DFT results

Lu$_2$Au$_2$In in P4/mbm, after r2SCAN structural relaxation | r²SCAN+SOC + Boltzmann transport with a constant relaxation time (remark: the same calculation in r2SCAN missed its lab check on Hall coefficients for a constant mean free path; so anisotropic that a polycrystal's value can lie far from the mean) | low-field ordinary Hall constant at 295 K for a field applied along the a direction (positive if hole-like): 0.439 ×10⁻¹⁰ m³/C | ordinary Hall coefficient R$_0$ in the low-field limit (T = 295 K, H ∥ c, negative for electrons): -2.86 ×10⁻¹⁰ m³/C | orientationally averaged weak-field ordinary Hall coefficient at 295 K: -0.661 ×10⁻¹⁰ m³/C
Ba$_3$Ir$_4$Ge$_{16}$ in I4/mmm, after r2SCAN structural relaxation | r²SCAN+SOC + Boltzmann transport with a constant relaxation time (remark: the same calculation in r2SCAN missed its lab check on Hall coefficients for a constant mean free path; a component's sign depends on the scattering that is assumed) | low-field ordinary Hall constant at 295 K for a field applied along the a direction (positive if hole-like): 17.9 ×10⁻¹⁰ m³/C | ordinary Hall coefficient R$_0$ in the low-field limit (T = 295 K, H ∥ c, negative for electrons): 3.73 ×10⁻¹⁰ m³/C | orientationally averaged weak-field ordinary Hall coefficient at 295 K: 13.2 ×10⁻¹⁰ m³/C
ScRuGe in P-62m, r2SCAN structure | PBEsol + Boltzmann transport with a constant relaxation time (remark: the same calculation in r2SCAN missed its lab check on Hall coefficients for a constant mean free path; the mean Hall coefficient's sign depends on the scattering that is assumed; so anisotropic that a polycrystal's value can lie far from the mean; numerically unsure, as it hardly conducts in one direction) | low-field ordinary Hall constant at 295 K for a field applied along the a direction (positive if hole-like): 4.07 ×10⁻¹⁰ m³/C | ordinary Hall coefficient R$_0$ in the low-field limit (T = 295 K, H ∥ c, negative for electrons): 51.4 ×10⁻¹⁰ m³/C | orientationally averaged weak-field ordinary Hall coefficient at 295 K: 19.9 ×10⁻¹⁰ m³/C
W$_2$B (ditungsten boride) in I4/mcm, after r2SCAN structural relaxation | r²SCAN + Boltzmann transport with a constant mean free path (remark: this method missed its lab check; the lattice has imaginary phonons at 295 K in one or more functionals) | low-field ordinary Hall constant at 295 K for a field applied along the a direction (positive if hole-like): -2.21 ×10⁻¹⁰ m³/C | ordinary Hall coefficient R$_0$ in the low-field limit (T = 295 K, H ∥ c, negative for electrons): -0.310 ×10⁻¹⁰ m³/C | orientationally averaged weak-field ordinary Hall coefficient at 295 K: -1.58 ×10⁻¹⁰ m³/C